DFT results

HSE06 on r2SCAN geometries predicts that an O atom (bonded to 2 In and 2 Ga at 1.85 to 2.38 Å) in amorphous In-Ga oxide (In:Ga = 3:1) (defect-free, quenched sample 4) (remark: such values missed their lab check; a learned potential made the glass) has a quadrupole coupling C_Q of ¹⁷O of 3.18 MHz.
LAK on r2SCAN geometries gives an O atom (bonded to 1 In, 1 Ga and 1 Zn; to 2 In, 1 Ga and 1 Zn without the defect; 3.06 Å from the defect) at an O vacancy (charge +2; the missing O was bonded to 2 In, 1 Ga and 1 Zn; nearest metals Zn at 2.0 Å, Ga at 2.4 Å, In at 2.4 Å, In at 2.4 Å and Zn at 3.2 Å) in amorphous In-Ga-Zn oxide (In:Ga:Zn = 2:1:2) (remark: such values missed their lab check; a learned potential made the glass; includes a lasting rearrangement of the glass) a quadrupole coupling C_Q of ¹⁷O of 2.70 MHz.
HSE06 on r2SCAN geometries gives an O atom (bonded to 3 In and 1 Ga at 1.93 to 2.29 Å) (the lower in coupling of 2 such) in amorphous indium-gallium oxide (2:1 In:Ga) (defect-free, melt-quenched sample 2) (remark: such values missed their lab check; a learned potential made the glass) a quadrupole coupling C_Q of ¹⁷O of 1.45 MHz.
LAK on r2SCAN geometries gives an O atom (bonded to 1 In, 1 Ga and 2 Zn; 2.80 Å from the defect) at interstitial H (charge -1; as a hydroxyl; nearest metals Ga at 2.3 Å, Ga at 2.4 Å, Ga at 2.7 Å, Zn at 2.7 Å and Zn at 2.7 Å) in amorphous InGaZnO4 (remark: such values missed their lab check; a learned potential made the glass; the structure isn't a minimum in HSE06; it may ionize in a larger cell; metals trap two of the electrons, and in HSE06 such forms are almost never as stable as charge +1; includes a lasting rearrangement of the glass) a quadrupole coupling C_Q of ¹⁷O of -2.25 MHz.